Simulation summary

Pb substituting for Sb (4-fold site) in Sr2Ag4BiSb3 [P-4m2] (1 in 12) was studied in BEEF-vdW (remark: doubtful: it includes the strain energy of another functional's geometry), where its energy of substitution equals 0.14 eV. Al substituting for Ge (site 3 of 3) in SnGe3SeTe3 [Cm] (1 in 18) was studied in DFT (LDA) (remark: doubtful: it includes the strain energy of another functional's geometry), where its energy of substitution equals -0.23 eV. Within optB88-vdW, Pb substituting for Si in RbAu3Si [R3] (1 in 7) (remark: doubtful: it includes the strain energy of another functional's geometry) is found to have an energy of substitution of 0.72 eV. Ga incorporated on the Ge sublattice (Ga_Ge) in Ti5Ge3 [P-31m] (substitution level 1/18) was studied in DFT-PBEsol, where its energy of substitution equals 0.73 eV. Ni substituting for Ag in Pt6AgIn [P4/mmm] (1 in 4) was studied in DFT-HSE06, where its energy of substitution equals 0.01 eV. Cu substituting for Hg (next to 1 Cl and 1 P) in Hg2PCl2 [C2/m] (1 in 12) was studied in DFT (LDA) (remark: doubtful: it includes the strain energy of another functional's geometry), where its energy of substitution equals 0.76 eV. Within DFT-PBEsol, P incorporated on the S sublattice (P_S) (site 2 of 2) in a sheet of Sn3S5Se (substitution level 1/20) is found to have an energy of substitution of 2.38 eV. Ag incorporated on the Co sublattice (Ag_Co) in Co2AlSi2 [P-3m1] (substitution level 1/12) was studied in rev-vdW-DF2 (remark: doubtful: it includes the strain energy of another functional's geometry), where its energy of substitution equals 2.57 eV. W substituting for Cr in Y2CrMoCSi2 [Cm] (1 in 4) was studied in DFT-r2SCAN, where its energy of substitution equals -0.19 eV. Within DFT-PBEsol, Bi incorporated on the Cd sublattice (Bi_Cd) (next to 1 Se and 3 Te) in Cd2SeTe [P3m1] (substitution level 1/16) is found to have an energy of substitution of 1.87 eV. Within PET-OMat-S (machine-learned potential), Al incorporated on the Ga sublattice (Al_Ga) in alpha-silver gallium oxide [R-3m] (substitution level 1/13) is found to have an energy of substitution of -2.88 eV. Within DFT-HSE06, Pb incorporated on the In sublattice (Pb_In) (next to 4 S) in In6Se3S5 [R3m] (substitution level 1/12) is found to have an energy of substitution of -0.30 eV.